Q: What does DFT-r2SCAN give for Al2NiTm (Cmcm, #63)?
A: The bulk modulus is 104 GPa.

Q: What does r2SCAN+rVV10 give for Bi2La4N2Se (C2/m, #12)?
A: The computed band gap is 0.0 eV.

Task: estimate the DFT-r2SCAN result for ScRh4Ge2 (Pnma).
Answer: mean Bader charge (Sc) 1.66 e, mean Bader charge (Rh) -0.58 e and mean Bader charge (Ge) 0.33 e

Task: estimate the r2SCAN+rVV10 result for ZrTeSeS (P21/m, #11).
Answer: permittivity at 633 nm (ε1) 6.2 and permittivity at 633 nm (ε2) 12

Task: estimate the DFT-r2SCAN result for FeCoAlSi (F-43m).
Answer: electrons per atom (filled shells, Si 3p) 2.9 and band centre from the Fermi level (filled shells, Si 3p) -5.48 eV

Task: estimate the r2SCAN+rVV10 result for Np2UK2Te6 (C2/m, #12).
Answer: site moments (U) 2.31 μB and site moments (Np) 3.77 μB

Q: What does r2SCAN+rVV10 give for La3N2 (R-3m, #166)?
A: The absorption of a small sphere in water (400 to 700 nm) is 19 μm²/μm³ and the absorption of a small sphere in water (700 to 1350 nm) is 13 μm²/μm³.

Task: estimate the r2SCAN shifted to the HSE06 gap result for TiNpLi2S4 (P2/m, #10).
Answer: refractive index at long wavelengths 4.16, electronic permittivity 17.3, refractive index at 589 nm 2.14, birefringence at long wavelengths 2.766, birefringence at 589 nm 0.693 and onset of direct absorption at 1 per μm 0.46 eV

Q: What does DFT-r2SCAN give for VMnFeIr (F-43m)?
A: The mean Bader basin volume (V) is 9.4 Å³, the mean Bader basin volume (Mn) is 10.3 Å³, the mean Bader basin volume (Fe) is 12.3 Å³ and the mean Bader basin volume (Ir) is 20.4 Å³.

Task: estimate the DFT-r2SCAN result for Rh2Zr2Mg (P4/mbm, #127).
Answer: states at the Fermi level per eV per atom of its element (Zr 4d) 1.18 and states at the Fermi level per eV per atom of its element (Rh 4d) 0.40

Task: estimate the DFT-HSE06 result for Ag4GeTe3 (Cc).
Answer: computed band gap 0.6 eV

Task: estimate the r2SCAN+U result for Fe2Mn3O8 (C2/m, #12).
Answer: volume 10 Å³/atom